Calculated properties

| Crystal | Space group | Case | Functional | Remark | Result |
|---|---|---|---|---|---|
| the gas-phase dissociative electron attachment e⁻ + Hf(CH2Ph)Cl3 → Hf(CH2Ph)Cl2 + Cl⁻ | - | - | ωB97M-V//ωB97X-D3(BJ) | not checked against measurements | thermochemical threshold energy at 0 K 1.54 eV |
| gas-phase dissociative ionization e⁻ + GeH(NMe2) → Ge(NMe2)⁺ + H + 2 e⁻ | - | - | B2GP-PLYP-D3(BJ)//ωB97X-D3(BJ) | not checked against measurements | thermochemical threshold energy at 0 K 9.26 eV |
| Nb at the (10-11)[1-210] symmetric tilt grain boundary in hcp Ru | - | one solute atom per 0.66 nm² | RPBE | only its sign in r2SCAN was checked against measurements | Rice-Wang change in the work of separation per solute atom (negative if embrittling) (solute left where the cleavage finds it) 0.25 eV |
| gas-phase dissociative ionization e⁻ + SnMe3(OMe) → SnMe2(OMe) + CH3⁺ + 2 e⁻ | - | - | ωB97M-V//ωB97X-D3(BJ) | not checked against measurements | thermochemical threshold energy at 0 K 12.68 eV |
| the gas-phase dissociative electron attachment e⁻ + RhO(OH)2 → Rh(OH)2⁻ + O | - | - | ωB97M-V//ωB97X-D3(BJ) | not checked against measurements; unsure, as CCSD(T) disagrees | thermochemical threshold energy at 0 K 1.55 eV |
| Lu-Ni-Al compound LuNiAl | No. 189 | r2SCAN-optimized geometry | GGA-PBEsol | - | product ρλ of resistivity and mean free path (constant mean free path, along a) 18.1 ×10⁻¹⁶ Ω m²; product ρλ of resistivity and mean free path (constant mean free path, along c) 7.32 ×10⁻¹⁶ Ω m²; product ρλ of resistivity and mean free path (constant mean free path, from the conductivity's mean over directions) 12.2 ×10⁻¹⁶ Ω m² |
| titanium silicide (TiSi$_2$) | No. 70 | manganese atom occupying a silicon lattice site, a < b < c axis setting | PBEsol + defect scattering theory | not checked against measurements; the functionals differ widely | residual resistivity in the dilute limit (averaged over directions) 30.6 μΩ cm per at.% |
| gaseous ZnEt2(OH2) | - | name: aquadiethylzinc | PBE0-D3(BJ)//ωB97X-D3(BJ) | not checked against measurements; the ion is at best metastable; a dipole-bound anion wouldn't show in this basis | adiabatic electron affinity (the anion is in loosely held pieces) -0.23 eV |
| amorphous InGaZnO4 (cooled at 270 K/ps) | - | O atom (bonded to 2 In, 1 Ga and 1 Zn at 1.92 to 2.28 Å), defect-free, quenched sample 8 | LAK on r²SCAN geometries | such values missed their lab check; a learned potential made the glass | quadrupole coupling C_Q of ¹⁷O 2.97 MHz |
| reaction Al(N(CH3)2)(acac)* → Al(acac)* + N(CH3)2* on Al-terminated RuAl(100) | - | acac: acetylacetonate | harmonic transition-state theory on r²SCAN+rVV10//rev-vdW-DF2 | the same calculation in rev-vdW-DF2 missed its lab check on barriers | log10 of the forward rate constant in s⁻¹ (200 °C) -3.9; log10 of the forward rate constant in s⁻¹ (300 °C) -0.8; log10 of the forward rate constant in s⁻¹ (400 °C) 1.4; log10 of the backward rate constant in s⁻¹ (300 °C, per site at unit coverages) 10.3 |
| Al$_2$SbAs | No. 115 | interstitial magnesium, ordered phase of the alloy | HSE | - | distance from the Mg atom to its nearest neighbour, Al (charge +2) 2.80 Å; distance from the Mg atom to its nearest neighbour, Al (charge +1) 2.82 Å; distance from the Mg atom to its nearest neighbour, Al (charge 0) 2.84 Å |
| amorphous In-Zn-O with In:Zn = 1:2 | - | Zn atom (neighbours O at 1.90, 1.90, 2.00 and 2.05 Å; nearest metal Zn at 2.54 Å; 3.83 Å from the defect) at interstitial H (charge 0; as H on metal; nearest metals Zn at 2.2 Å, In at 2.5 Å, In at 2.6 Å, In at 2.9 Å and Zn at 3.0 Å) | LAK on r²SCAN geometries | a learned potential made the glass; the structure isn't a minimum in HSE06; the isotropic part lacks core polarization; this form is never the stable one in HSE06 | isotropic ⁶⁷Zn hyperfine coupling 6.5 MHz; principal ⁶⁷Zn hyperfine value (smallest in size) 5.3 MHz; principal ⁶⁷Zn hyperfine value (middle in size) 5.6 MHz; principal ⁶⁷Zn hyperfine value (largest in size) 8.5 MHz |
| monoclinic ZrO$_2$ | No. 14 | tellurium atom occupying an oxygen lattice site, 3-fold Zr-coordinated O site, mean distance 2.09 Å, total magnetic moment 1 μB for q = +1 and 0 μB for q = 0 | HSE | it has rearranged away from the named sites; one charge is never the lowest (negative U); such values missed their lab check | relaxation energy (charge +1, from the geometry of charge 0) 0.96 eV; Huang Rhys factor (charge +1, from the geometry of charge 0) 34; effective phonon energy (charge +1, along the +1/0 configuration coordinate) 23 meV; relaxation energy (charge 0, from the geometry of charge +1) 1.11 eV; Huang Rhys factor (charge 0, from the geometry of charge +1) 38; effective phonon energy (charge 0, along the +1/0 configuration coordinate) 24 meV |
| Sr-Ag compound SrAg$_5$ | No. 191 | J ∥ [11-20] on (0001), single crystal, Fuchs-Sondheimer-type diffuse surfaces with p = 0 | r²SCAN + a Boltzmann size-effect model | not checked against measurements; its bulk resistivity comes from a calculation that missed its lab check | square-wire resistivity at 295 K (5 nm wide) 35.7 μΩ cm; square-wire resistivity at 295 K (10 nm wide) 23.1 μΩ cm; square-wire resistivity at 295 K (20 nm wide) 16.5 μΩ cm |
| gas-phase dissociative electron attachment e⁻ + CuCp(C2H4) → CuCp⁻ + C2H4 | - | - | PBE0-D3(BJ)//ωB97X-D3(BJ) | not checked against measurements; a structure keeps a stray imaginary mode | thermochemical threshold energy at 0 K 0.96 eV |
| fluorinated rutile GeO$_2$(110) slab with 5.6 singly coordinated and 5.6 bridge-bonded F atoms per nm² of surface | - | surface F atom (bonded to Ge; level with the surface's top heavy atom; one of 6 alike) | r²SCAN ΔSCF on r²SCAN+rVV10 geometries | its lab check passed, but had no case like this | core-level F 1s binding energy (from the vacuum level, calibrated to one measured line) 691.56 eV |
| the reaction BHF* → BH* + F* on Mo(111) | - | - | r²SCAN+rVV10//rev-vdW-DF2 | the same calculation in rev-vdW-DF2 missed its lab check | activation barrier from the adsorbed reactant 0.39 eV |
| zirconium nitride (ZrN) | No. 225 | H randomly substituted for N, N-site fraction 24%, overall site fraction 12.0/100, no phonons, direction-averaged | LDA + Kubo-Greenwood on PBEsol geometries | not checked against measurements | residual resistivity 149 μΩ cm; residual resistivity per defect concentration 12 μΩ cm per % of sites |
| amorphous HfO$_2$ film between (0001)-oriented ruthenium electrodes | - | O atom (bonded to 3 Hf at 2.02 to 2.15 Å; 1.6 Å from the defect's centre; 3.1 Å into the amorphous HfO2 from the electrode's outer plane) at an O vacancy (2.2 Å into the amorphous HfO2 from the electrode's outer plane) in a stack | LAK ΔSCF on r²SCAN geometries | atoms' shifts narrowly missed their lab check; one small model of the interface; the stack has a lower, rebuilt form; includes a wider rearrangement of the stack; the shift's zero is unsure by a few tenths of an eV | core-level O 1s binding-energy shift (relative to the mean line 3 to 5.5 Å from the metal in the amorphous HfO2 without the defect) 0.04 eV |
| wurtzite AlN | - | boron atom occupying an aluminum lattice site, uncharged defects, concentration 1×10^20 cm^-3 | r²SCAN + T-matrix and Boltzmann transport | this method missed its lab check | mean phonon-defect scattering rate (2 THz) 0.072 ns⁻¹; mean phonon-defect scattering rate (3 THz) 0.41 ns⁻¹; mean phonon-defect scattering rate (4 THz) 1.5 ns⁻¹; mean phonon-defect scattering rate (6 THz) 9.0 ns⁻¹; mean phonon-defect scattering rate (8 THz) 50 ns⁻¹; mean phonon-defect scattering rate (12 THz) 110 ns⁻¹ |
| slab model of the orthorhombic Pca21 Hf$_{0.5}$Zr$_{0.5}$O$_2$ (111) surface (free-standing, 2 cation layers) | - | bare slab with optimized in-plane lattice, c as the polar axis, Hf planes alternating with Zr planes, areas and positive/negative faces defined as cut | PBEsol on r²SCAN+rVV10 geometries | not checked against measurements | energy of the crystal that it was cut from relative to the bulk monoclinic (P21/c) phase 55.2 meV per cation |
| Ir(111) (clean surface) | - | surface Ir atom (bonded to H and 9 Ir; level with the adsorbate-free surface's top heavy atom; one of 4 alike) beside reacted GeH4 (split into GeH (on Ir) and 3 × H (on Ir)), 0.98 nm⁻² coverage | r²SCAN ΔSCF on r²SCAN+rVV10 geometries | its lab check passed, but had no case like this; other products may be lower | core-level Ir 4f7/2 binding energy (from the Fermi level, calibrated to one measured line) 60.35 eV; core-level Ir 4f7/2 binding-energy shift (relative to the substrate's own line) -0.46 eV; initial-state part of the Ir 4f7/2 shift (relative to the substrate's own line) -0.45 eV; final-state (screening) part of the Ir 4f7/2 shift (relative to the substrate's own line) -0.01 eV |
| vapor-phase elimination of atomic H from CoH$_2$ to give CoH | - | - | B2GP-PLYP-D3(BJ)//ωB97X-D3(BJ) | not checked against measurements; spin-contaminated; an electronic state is unsure | bond dissociation energy at 0 K 2.85 eV |
| amorphous indium gallium zinc oxide with an atomic ratio of In:Ga:Zn = 5:1:6 | - | O atom (bonded to 4 In at 2.13 to 2.35 Å), pristine, quenched model 2 | HSE06 on r²SCAN geometries | such values missed their lab check; a learned potential made the glass | quadrupole coupling C_Q of ¹⁷O -1.27 MHz |